Calculated properties

| Crystal | System | Functional | Remark | Initial-state O 1s binding-energy shift (relative to its element's mean in the defect-free film) [eV] | Initial-state O 1s binding-energy shift (relative to the same atom without the defect) [eV] |
|---|---|---|---|---|---|
| amorphous In-Ga oxide (In:Ga = 1:1) | O atom (bonded to 2 In and 1 Ga; 3.77 Å from the defect) at interstitial H (charge -1; as H on metal; nearest metals Ga at 1.5 Å, Ga at 1.7 Å, Ga at 2.9 Å, In at 3.0 Å and In at 3.3 Å) | r²SCAN | not checked against measurements; a learned potential made the glass; usually not the lowest form at this charge; without the cell's charged background, about 0.2 eV higher per unit of positive charge; with the core hole its sign may differ | 0.08 | 0.00 |
| amorphous In-Zn mixed oxide with a molar In-to-Zn ratio of 2:1 | O atom (bonded to 2 In and 2 Zn; 3.06 Å from the defect) at an O vacancy holding one H (charge -1; as H on metal; the missing O was bonded to 2 In and 1 Zn; nearest metals In at 1.4 Å, In at 2.0 Å, Zn at 3.1 Å, Zn at 3.2 Å and In at 3.7 Å) | r²SCAN | not checked against measurements; a learned potential made the glass; metals trap two of the electrons, and in HSE06 such forms are almost never as stable as charge +1; includes a lasting rearrangement of the glass; without the cell's charged background, about 0.2 eV higher per unit of positive charge; with the core hole its sign may differ | -0.33 | -0.18 |